Computed values

Formula, Space group, Method, Calculated energy band gap [eV], expt.
KNbO2F, P4/mmm, DFT-r2SCAN, 0.00, -
PtHfO4, Cmmm, DD-RSH-CAM with spin-orbit coupling, 3.06, -
NaBa8Sb7O24, I-4m2, r2SCAN+rVV10, 0.66, -
Mg4V2O9, P-3c1, GW (G0W0 from r2SCAN), 3.91, -
GeSiP2, R3m, DFT-r2SCAN, 0.78, -
La6TeO12, R-3, DFT-r2SCAN, 3.57, -
filled skutterudite CeFe4P12, -, DD-r2SCANH with spin-orbit coupling, 0.73, "optical gap = 0.23 eV (filled skutterudite, optical)"
Ge3N4 (germanium nitride), P-43m, DFT-HSE06, 3.16, -